When pyrite-type PtP2 (space group #205) is calculated with the study of doping limits (r2SCAN, against HSE06's band edges), the n-type doping limit below the conduction band minimum is -0.64 eV, the p-type doping limit relative to the valence band maximum is -1.22 eV and the lower of the n-type and p-type doping limits is -1.22 eV.
When MgCu2SiTe4 (space group #121) is calculated with the study of doping limits (r2SCAN+rVV10, against HSE06's band edges), the n-type doping limit below the conduction band minimum is 1.001 eV and the p-type doping limit relative to the valence band maximum is -0.07 eV.
We ran the study of doping limits (r2SCAN, against HSE06's band edges) on 1:2 ordered perovskite Ta2MgBa3O9 and found that its n-type doping limit below the conduction band minimum is -0.03 eV and its p-type doping limit relative to the valence band maximum is 1.17 eV.
When Er2GeO5 (space group #15) is calculated with the study of doping limits (r2SCAN, against HSE06's band edges), the n-type doping limit below the conduction band minimum is 0.87 eV and the p-type doping limit relative to the valence band maximum is 1.12 eV.
We ran the study of doping limits (r2SCAN, against HSE06's band edges) on AlGa3N4 (space group #6) and found that its n-type doping limit below the conduction band minimum is -0.84 eV and its p-type doping limit relative to the valence band maximum is 0.26 eV.
We ran the study of doping limits (r2SCAN+rVV10, against HSE06's band edges) on delafossite InAgO2 (space group #166) and found that its n-type doping limit below the conduction band minimum is -0.73 eV and its p-type doping limit relative to the valence band maximum is -0.32 eV.
When cristobalite-type BAsO4 is calculated with the study of doping limits (r2SCAN, against HSE06's band edges), the n-type doping limit below the conduction band minimum is 1.40 eV, the p-type doping limit relative to the valence band maximum is 1.61 eV and the lower of the n-type and p-type doping limits is 1.40 eV.
When Ca6SiO8 (space group #225) is calculated with the study of doping limits (r2SCAN, against HSE06's band edges), the n-type doping limit below the conduction band minimum is -0.27 eV and the p-type doping limit relative to the valence band maximum is 1.72 eV.
We ran the study of doping limits (r2SCAN, against HSE06's band edges) on AgNaO (space group #139) and found that its n-type doping limit below the conduction band minimum is -0.18 eV and its p-type doping limit relative to the valence band maximum is 0.30 eV.
We ran the study of doping limits (r2SCAN+rVV10, against HSE06's band edges) on SnCu2BaSe4 (space group #40) and found that its n-type doping limit below the conduction band minimum is 0.51 eV, its p-type doping limit relative to the valence band maximum is 0.20 eV and its higher of the two doping limits, each measured into the gap from its band edge is 0.51 eV.
When SnCdLi2Se4 (space group #33) is calculated with the study of doping limits (r2SCAN+rVV10, against HSE06's band edges), the n-type doping limit below the conduction band minimum is 0.609 eV and the p-type doping limit relative to the valence band maximum is 0.73 eV.
When Zn2CdTe3 (space group #9) is calculated with the study of doping limits (r2SCAN+rVV10, against HSE06's band edges), the n-type doping limit below the conduction band minimum is 0.23 eV, the p-type doping limit relative to the valence band maximum is -0.49 eV and the lower of the n-type and p-type doping limits is -0.49 eV.
We ran the study of doping limits (r2SCAN, against HSE06's band edges) on ZrNa2TeO6 (space group #148) and found that its n-type doping limit below the conduction band minimum is 1.26 eV.
When ZnGaPS (space group R3m) is calculated with the study of doping limits (r2SCAN+rVV10, against HSE06's band edges), the n-type doping limit below the conduction band minimum is 0.72 eV.
We ran the study of doping limits (r2SCAN, against HSE06's band edges) on WY6O12 (space group #148) and found that its n-type doping limit below the conduction band minimum is 0.59 eV and its p-type doping limit relative to the valence band maximum is 1.24 eV.
When Cd5Te4S (space group R3m) is calculated with the study of doping limits (r2SCAN, against HSE06's band edges), the n-type doping limit below the conduction band minimum is -0.621 eV and the p-type doping limit relative to the valence band maximum is -0.19 eV.
We ran the study of doping limits (r2SCAN+rVV10, against HSE06's band edges) on CdZnSn2As4 (space group I-4) and found that its n-type doping limit below the conduction band minimum is -0.54 eV and its p-type doping limit relative to the valence band maximum is -0.04 eV.
When In2HgCu2S5 (space group #8) is calculated with the study of doping limits (r2SCAN, against HSE06's band edges), the n-type doping limit below the conduction band minimum is 0.067 eV and the p-type doping limit relative to the valence band maximum is 0.12 eV.
When GaCd2CuSe4 (space group #121) is calculated with the study of doping limits (r2SCAN, against HSE06's band edges), the n-type doping limit below the conduction band minimum is 0.054 eV and the p-type doping limit relative to the valence band maximum is 0.46 eV.
When InCdSbTe (space group #160) is calculated with the study of doping limits (r2SCAN+rVV10, against HSE06's band edges), the n-type doping limit below the conduction band minimum is -0.26 eV, the p-type doping limit relative to the valence band maximum is 0.03 eV and the higher of the two doping limits, each measured into the gap from its band edge is 0.03 eV.
We ran the study of doping limits (r2SCAN, against HSE06's band edges) on ZnMg2SeS2 (space group #36) and found that its n-type doping limit below the conduction band minimum is 0.12 eV and its p-type doping limit relative to the valence band maximum is 0.16 eV.
We ran the study of doping limits (r2SCAN+rVV10, against HSE06's band edges) on CuAu-type GaInAs2 and found that its n-type doping limit below the conduction band minimum is -0.78 eV and its p-type doping limit relative to the valence band maximum is -0.66 eV.
We ran the study of doping limits (r2SCAN+rVV10, against HSE06's band edges) on chalcopyrite ZnGeAs2 and found that its n-type doping limit below the conduction band minimum is 0.13 eV and its p-type doping limit relative to the valence band maximum is -0.42 eV.
When Cu2AgPS4 (space group #31) is calculated with the study of doping limits (r2SCAN, against HSE06's band edges), the n-type doping limit below the conduction band minimum is 1.469 eV.